Calculations on ScNbGa2Sb2 [Amm2] with DFT-PBE yield a density of states N(E) averaged over approximately E$_{F}$ ± 0.2 eV of 0.337 states/eV per atom.
Calculations on InCuF$_{4}$ [R$\bar{3}$m, No. 166] with DFT-PBE yield a highest spin magnetic moment among all atomic sites of 0.125 Bohr magnetons.